Computed values

When orthorhombic AlB₃P₄ (Pmm2) (under 1.5 GPa pressure) is calculated with GFN1-xTB (tight binding) (remark: without LO-TO splitting), the highest phonon wavenumber at q = 0 (without LO–TO splitting) is 984 cm⁻¹.
When PtNi3SiGe3 (Pm) (-1.6% biaxial strain in the (001) plane) is calculated with PBEsol, the unit-cell edge length a is 5.286 angstrom, the lattice parameter b is 3.424 angstrom, the c-axis length is 5.932 angstrom, the ρ_calc is 9.547 g/cm^3, the average distance from each atom to its closest neighbor is 2.336 angstrom and the shortest Ge nearest-neighbour distance is 2.291 angstrom.
When rhombohedral In₅P₂As₂Sb (R3m) is calculated with PET-OMAD-S (machine-learned potential), the lowest zone-center optical phonon frequency (negative if imaginary) is 30.48 cm⁻¹.
We ran CHGNet 0.3.0+D3(BJ) (machine-learned potential) on ScF3 (Pm-3m) and found that its lowest zone-center optical phonon frequency (negative if imaginary) is 107.0 cm⁻¹.
When rhombohedral Sc₃Al₂N₅ (R3̄m) (-3% biaxial strain parallel to (0001)) is calculated with PBE, the unit-cell edge length a is 2.987 angstrom, the c-axis length is 38.06 angstrom, the ρ_calc is 4.384 g/cm^3, the average distance from each atom to its closest neighbor is 2.127 angstrom, the shortest Al nearest-neighbour distance is 2.064 angstrom and the longest Al–X distance (X = first-shell neighbor) is 2.086 angstrom.
We ran r²SCAN on HfZr3CN3 (R3m) (+2.4% biaxial strain in the (0001) plane) and found that its density of states within about 0.2 eV of the Fermi energy is 0.308 states/eV per atom, its strain energy is 21.47 meV/atom and its average in-plane stress (tensile positive) is 11.47 GPa.
When Sr2HfSnO6 (P4/mmm) (at 6 GPa) is calculated with PET-OMat-S (machine-learned potential), the elastic stiffness coefficient c44 is 83.72 GPa.
We ran r²SCAN on cubic Ti₄PdPt₃Sn₄ (P4̄3m) (+2.25% shear deformation between [110] and [001]) and found that its calculated bandgap energy is 0.8 eV.